Relaxed structures from a DFT study of Au on Si's site next to Ge on Si's site in Si (Fd-3m)

They can include metastable forms and reference structures, such as a clean host or a free molecule. Learned potentials proposed many of the starting structures, and made any amorphous part.

A periodic cell (AuGeSi214, charge -1, net moment 2 μB), relaxed in HSE06:
216
Lattice="16.3327 0 0 0 0 16.3327 0 -16.3327 0" pbc="T T T"
Si 6.118 -15.653 0.677
Si 11.567 -15.651 0.681
Si 0.669 -15.648 0.687
Si 3.396 -12.933 0.673
Si 8.844 -12.93 0.681
Si 14.29 -12.927 0.679
Si 0.678 -10.197 0.672
Si 6.119 -10.21 0.678
Si 11.568 -10.208 0.681
Si 3.397 -7.482 0.674
Si 8.841 -7.489 0.681
Si 14.291 -7.493 0.693
Si 0.666 -4.773 0.679
Si 6.122 -4.765 0.677
Si 11.519 -4.766 0.73
Si 3.406 -2.048 0.684
Si 8.842 -2.04 0.683
Si 14.269 -2.044 0.694
Si 4.759 -14.29 2.036
Si 10.206 -14.291 2.043
Si 15.65 -14.283 2.047
Si 2.038 -11.565 2.031
Si 7.483 -11.568 2.041
Si 12.928 -11.57 2.043
Si 15.646 -8.855 2.05
Si 4.758 -8.846 2.035
Si 10.207 -8.847 2.043
Si 2.034 -6.125 2.04
Si 7.482 -6.126 2.041
Si 12.923 -6.128 2.048
Si 4.769 -3.403 2.046
Si 15.648 -3.401 2.042
Si 2.037 -0.684 2.036
Si 7.481 -0.678 2.04
Si 10.177 -3.401 2.072
Si 12.923 -0.676 2.053
Si 3.4 -15.653 3.396
Si 8.846 -15.653 3.403
Si 14.288 -15.646 3.408
Si 0.68 -12.924 3.399
Si 6.123 -12.931 3.4
Si 11.568 -12.93 3.405
Si 3.401 -10.21 3.396
Si 8.846 -10.208 3.403
Si 14.29 -10.214 3.409
Si 0.679 -7.49 3.403
Si 6.121 -7.488 3.399
Si 11.568 -7.489 3.409
Si 3.4 -4.765 3.4
Si 8.832 -4.767 3.417
Si 14.289 -4.765 3.404
Si 0.678 -2.042 3.403
Si 6.127 -2.042 3.405
Si 11.562 -2.041 3.411
Si 2.041 -14.288 4.757
Si 7.486 -14.291 4.763
Si 12.93 -14.287 4.771
Si 4.763 -11.568 4.76
Si 10.209 -11.568 4.766
Si 15.652 -11.573 4.764
Si 2.042 -8.851 4.759
Si 7.486 -8.845 4.763
Si 12.93 -8.849 4.769
Si 4.765 -6.126 4.759
Si 10.208 -6.125 4.768
Si 15.652 -6.126 4.764
Si 2.042 -3.402 4.762
Si 7.488 -3.401 4.765
Si 12.93 -3.402 4.766
Si 4.763 -0.678 4.759
Si 10.207 -0.677 4.77
Si 15.652 -0.678 4.764
Si 6.126 -15.653 6.123
Si 11.572 -15.652 6.131
Si 0.683 -15.647 6.12
Si 3.404 -12.93 6.121
Si 8.849 -12.931 6.126
Si 14.292 -12.926 6.13
Si 0.682 -10.215 6.117
Si 6.126 -10.208 6.123
Si 11.571 -10.209 6.131
Si 3.404 -7.49 6.118
Si 8.851 -7.488 6.128
Si 14.293 -7.487 6.127
Si 0.683 -4.765 6.124
Si 6.14 -4.767 6.11
Si 11.572 -4.765 6.129
Si 3.407 -2.04 6.12
Si 8.848 -2.042 6.126
Si 14.294 -2.042 6.127
Si 4.766 -14.291 7.484
Si 10.212 -14.289 7.49
Si 15.654 -14.288 7.484
Si 2.044 -11.569 7.483
Si 7.489 -11.568 7.486
Si 12.934 -11.565 7.496
Si 15.658 -8.857 7.475
Si 4.766 -8.847 7.484
Si 10.214 -8.845 7.492
Si 2.049 -6.128 7.479
Si 7.491 -6.125 7.486
Si 12.939 -6.12 7.492
Si 4.795 -3.401 7.454
Si 10.209 -3.403 7.486
Si 15.657 -3.402 7.486
Si 2.042 -0.678 7.48
Si 7.492 -0.678 7.485
Si 12.934 -0.682 7.492
Si 3.404 -15.651 8.844
Si 8.854 -15.652 8.849
Si 14.302 -15.654 8.847
Si 0.681 -12.925 8.845
Si 6.128 -12.931 8.845
Si 3.404 -10.208 8.845
Si 8.853 -10.209 8.848
Si 0.681 -7.497 8.83
Si 6.131 -7.489 8.846
Si 3.453 -4.766 8.796
Si 8.852 -4.765 8.85
Si 0.693 -2.044 8.842
Si 6.133 -2.041 8.84
Si 11.572 -2.048 8.849
Si 11.576 -12.933 8.853
Si 14.293 -10.197 8.855
Si 11.576 -7.481 8.853
Si 14.305 -4.765 8.856
Si 2.112 -3.411 10.135
Si 2.041 -14.288 10.204
Si 7.493 -14.288 10.207
Si 12.936 -14.299 10.213
Si 4.766 -11.57 10.206
Si 10.218 -11.565 10.211
Si 15.654 -11.565 10.21
Si 2.045 -8.844 10.204
Si 7.492 -8.849 10.208
Si 12.947 -8.822 10.224
Si 4.77 -6.127 10.201
Si 10.216 -6.12 10.216
Si 15.693 -6.117 10.198
Si 7.489 -3.402 10.208
Si 12.939 -3.403 10.215
Si 4.775 -0.677 10.201
Si 10.215 -0.683 10.211
Si 15.652 -0.694 10.21
Si 0.772 -4.737 11.464
Si 3.414 -2.045 11.547
Si 0.68 -15.653 11.559
Si 11.571 -15.655 11.579
Si 6.13 -15.647 11.566
Si 3.402 -12.927 11.567
Si 8.853 -12.926 11.57
Si 14.294 -12.93 11.571
Si 0.68 -10.198 11.569
Si 6.132 -10.214 11.567
Si 11.577 -10.197 11.571
Si 3.414 -7.492 11.568
Si 8.85 -7.486 11.57
Si 14.306 -7.442 11.583
Si 6.126 -4.765 11.566
Si 11.58 -4.764 11.582
Si 8.85 -2.042 11.571
Si 14.292 -2.04 11.565
Si 4.769 -14.284 12.927
Si 10.207 -14.288 12.931
Si 15.653 -14.297 12.93
Si 2.039 -11.565 12.928
Si 7.487 -11.573 12.929
Si 12.933 -11.565 12.931
Si 4.772 -8.854 12.923
Si 10.199 -8.856 12.935
Si 15.652 -8.83 12.929
Si 2.042 -6.109 12.887
Si 7.487 -6.125 12.929
Au 15.608 -3.574 12.884
Si 4.764 -3.401 12.925
Si 10.21 -3.402 12.934
Si 2.061 -0.671 12.901
Si 7.487 -0.678 12.929
Si 12.935 -0.696 12.929
Si 12.924 -6.113 12.971
Si 14.282 -15.653 14.29
Si 3.408 -15.649 14.279
Si 8.843 -15.647 14.293
Si 0.678 -12.929 14.288
Si 6.122 -12.924 14.289
Si 11.567 -12.925 14.291
Si 3.395 -10.197 14.288
Si 8.84 -10.214 14.292
Si 14.292 -10.198 14.289
Si 6.125 -7.489 14.288
Si 11.555 -7.495 14.291
Si 0.665 -7.442 14.276
Si 3.4 -4.772 14.276
Si 8.847 -4.765 14.293
Ge 0.686 -2.029 14.301
Si 6.125 -2.042 14.288
Si 11.566 -2.044 14.303
Si 14.192 -4.736 14.387
Si 2.035 -14.299 15.645
Si 4.754 -11.565 15.647
Si 15.65 -11.565 15.649
Si 2.025 -8.822 15.635
Si 4.762 -6.125 15.644
Si 4.758 -0.684 15.647
Si 7.479 -14.288 15.651
Si 12.926 -14.288 15.65
Si 10.205 -11.569 15.654
Si 7.482 -8.851 15.652
Si 12.926 -8.844 15.655
Si 10.202 -6.128 15.659
Si 15.611 -6.111 15.655
Si 2.056 -3.43 15.667
Si 7.484 -3.402 15.652
Si 12.859 -3.411 15.723
Si 10.203 -0.678 15.652
Si 15.622 -0.669 15.675
